Compound & System & Functional & Remark & Result \\
\hline
the reaction AlH(CH3)2* → AlH(CH3)* + CH3* on Al/Co-terminated CoAl(110) precovered with 6.6 Cl per nm² & 0.91 nm² cell & harmonic transition-state theory on RPBE//rev-vdW-DF2 & the barrier may be too high, as the path starts above the reactants' lowest state; further bonds break past the saddle & decadic logarithm of the forward rate coefficient in s⁻¹ at 200 °C 6.0; decadic logarithm of the forward rate coefficient in s⁻¹ at 300 °C 7.0; decadic logarithm of the forward rate coefficient in s⁻¹ at 400 °C 7.7; base-10 logarithm of the reaction probability per incident gas molecule at 300 °C, if not blocked by the layer -4.1 \\
reaction Al(dmap)Cl* → Al(dmap)* + Cl* on Al-terminated Ni2Al3(10-11) & dmap: 1-dimethylamino-2-propoxide & harmonic transition-state theory on rev-vdW-DF2 & this method missed its lab check on barriers; an earlier saddle may be higher & decadic logarithm of the forward rate coefficient in s⁻¹ at 200 °C 8.1; decadic logarithm of the forward rate coefficient in s⁻¹ at 300 °C 8.9; decadic logarithm of the forward rate coefficient in s⁻¹ at 400 °C 9.4; log10(k$_{rev}$/s⁻¹) at 300 °C, per site at unit coverages 8.7 \\
reaction CH$_3$CH(CH$_3$)OH* → CH$_3$C(CH$_3$)OH* + H* on Ir(111) precovered with 1.9 hfac per nm² & 1.61 nm² cell, hfac: hexafluoroacetylacetonate & harmonic transition-state theory on r²SCAN+rVV10//rev-vdW-DF2 & the same calculation in rev-vdW-DF2 missed its lab check on clean surfaces' barriers; the barrier may be too low, as DFT didn't follow the whole path; may be too fast, as any rise to the separated fragments isn't counted & decadic logarithm of the forward rate coefficient in s⁻¹ at 200 °C 7.1; decadic logarithm of the forward rate coefficient in s⁻¹ at 300 °C 8.3; decadic logarithm of the forward rate coefficient in s⁻¹ at 400 °C 9.1 \\
reaction Co(Me-amd)2* → Co(CH3NC(CH3)NCH2)(Me-amd)* + H* on Co/Si-terminated CoSi2(110) & Me-amd: N,N'-dimethylacetamidinate & harmonic transition-state theory on r²SCAN+rVV10//rev-vdW-DF2 & the same calculation in rev-vdW-DF2 missed its lab check on barriers; may be bound too weakly, as this method favours another spin & decadic logarithm of the forward rate coefficient in s⁻¹ at 200 °C 4.4; decadic logarithm of the forward rate coefficient in s⁻¹ at 300 °C 5.9; decadic logarithm of the forward rate coefficient in s⁻¹ at 400 °C 7.0; log10(k$_{rev}$/s⁻¹) at 300 °C, per site at unit coverages 0.6; log10 of the fraction of gas-phase collisions with the surface that lead to reaction at 300 °C 0.0 \\
reaction Rh(acac)(cod)* → Rh(cod)* + acac* on Rh(211) precovered with 11.2 H per nm² & 1.78 nm² cell, acac: acetylacetonate, cod: 1,5-cyclooctadiene & harmonic transition-state theory on RPBE//rev-vdW-DF2 & only an estimate, as no saddle converged; may be too fast, as any rise to the separated fragments isn't counted; the reactant is unbound in this method, so this means little & decadic logarithm of the forward rate coefficient in s⁻¹ at 200 °C 13.0; decadic logarithm of the forward rate coefficient in s⁻¹ at 300 °C 13.1; decadic logarithm of the forward rate coefficient in s⁻¹ at 400 °C 13.1 \\
Al–C$_2$H$_5$ scission step Al[MeC(NMe)2](C$_2$H$_5$)* → Al[MeC(NMe)2]* + C$_2$H$_5$* on RuAl(110) (Al/Ru-terminated) & Me-amd: N,N'-dimethylacetamidinate & harmonic transition-state theory on RPBE//rev-vdW-DF2 & - & decadic logarithm of the forward rate coefficient in s⁻¹ at 200 °C 13.0; decadic logarithm of the forward rate coefficient in s⁻¹ at 300 °C 13.1; decadic logarithm of the forward rate coefficient in s⁻¹ at 400 °C 13.1; log10(k$_{rev}$/s⁻¹) at 300 °C, per site at unit coverages 8.4 \\
the reaction MoO2(acac)2* → MoO(acac)2* + O* on Mo(321) precovered with 5.4 Al per nm² & 1.67 nm² cell, acac: acetylacetonate & harmonic transition-state theory on r²SCAN+rVV10//rev-vdW-DF2 & the same calculation in rev-vdW-DF2 missed its lab check on clean surfaces' barriers; may be too fast, as any rise to the separated fragments isn't counted & decadic logarithm of the forward rate coefficient in s⁻¹ at 200 °C 0.2; decadic logarithm of the forward rate coefficient in s⁻¹ at 300 °C 2.8; decadic logarithm of the forward rate coefficient in s⁻¹ at 400 °C 4.5; log10 of the fraction of gas-phase collisions with the surface that lead to reaction at 300 °C 0.0 \\
surface reaction CH$_2$CH$_2$I_ads → C$_2$H$_4$_ads + I_ads on single-crystal Pt(111) & - & harmonic transition-state theory on optB88-vdW//rev-vdW-DF2 & the same calculation in rev-vdW-DF2 missed its lab check on barriers & decadic logarithm of the forward rate coefficient in s⁻¹ at 200 °C 12.7; decadic logarithm of the forward rate coefficient in s⁻¹ at 300 °C 12.8; decadic logarithm of the forward rate coefficient in s⁻¹ at 400 °C 12.9; log10(k$_{rev}$/s⁻¹) at 300 °C, per site at unit coverages 0.7 \\
bond scission in SiHI$_3$* yielding SiI$_3$* + H* on hexagonal MoSi$_2$(10$\bar{1}$1) terminated by Si atoms & - & harmonic transition-state theory on optB88-vdW//rev-vdW-DF2 & the same calculation in rev-vdW-DF2 missed its lab check on barriers; the saddle is mainly another motion than the bond's breaking; further bonds break past the saddle & decadic logarithm of the forward rate coefficient in s⁻¹ at 200 °C 11.4; decadic logarithm of the forward rate coefficient in s⁻¹ at 300 °C 11.7; decadic logarithm of the forward rate coefficient in s⁻¹ at 400 °C 11.9; log10 of the fraction of gas-phase collisions with the surface that lead to reaction at 300 °C 0.0 \\
reaction Ni(CH2CHCH2)(Cp)* → Ni(CH2CHCH)(Cp)* + H* on Si-terminated NiSi2(111) precovered with 7.8 Cl per nm² & periodic surface cell of 1.15 square nanometres & harmonic transition-state theory on optB88-vdW//rev-vdW-DF2 & the same calculation in rev-vdW-DF2 missed its lab check on clean surfaces' barriers; the surface itself rearranges; the layer rearranges into a higher form than its reference, and a lower one may exist; may be too fast, as any rise to the separated fragments isn't counted & decadic logarithm of the forward rate coefficient in s⁻¹ at 200 °C -11.0; decadic logarithm of the forward rate coefficient in s⁻¹ at 300 °C -7.0; decadic logarithm of the forward rate coefficient in s⁻¹ at 400 °C -4.2; base-10 logarithm of the reaction probability per incident gas molecule at 300 °C, if not blocked by the layer -17.1 \\
surface step CH$_3$OH* → CH$_3$* + OH* on Ru (10$\bar{1}$5) precovered by 1.8 (Cp) per nm² & periodic surface cell of 1.69 square nanometres & harmonic transition-state theory on optB88-vdW//rev-vdW-DF2 & the same calculation in rev-vdW-DF2 missed its lab check on clean surfaces' barriers & decadic logarithm of the forward rate coefficient in s⁻¹ at 200 °C -1.8; decadic logarithm of the forward rate coefficient in s⁻¹ at 300 °C 0.6; decadic logarithm of the forward rate coefficient in s⁻¹ at 400 °C 2.4; log10(k$_{rev}$/s⁻¹) at 300 °C, per site at unit coverages -13.7; base-10 logarithm of the reaction probability per incident gas molecule at 300 °C, if not blocked by the layer -8.2 \\
*NH$_3$ + *Br → *NH$_2$ + *HBr on ZrAl$_3$(110) (D0₂₃, Al-terminated) & - & harmonic transition-state theory on optB88-vdW//rev-vdW-DF2 & the same calculation in rev-vdW-DF2 missed its lab check on barriers & log₁₀(k$_1$/s⁻¹), forward step, per site with θ = 1 for each adsorbed reactant, T = 200 °C -3.3; log₁₀(k$_1$/s⁻¹), forward step, per site with θ = 1 for each adsorbed reactant, T = 300 °C -0.6; log₁₀(k$_1$/s⁻¹), forward step, per site with θ = 1 for each adsorbed reactant, T = 400 °C 1.2; log10(k$_{rev}$/s⁻¹) at 300 °C, per site at unit coverages 7.5 \\